Bi₂CaMg₂ in P-3m1, No. 164, +0.5% [1-100] uniaxial strain by PBEsol -> lowest q = 0 optical phonon frequency ν_opt (minus sign if imaginary) 57.57 cm^-1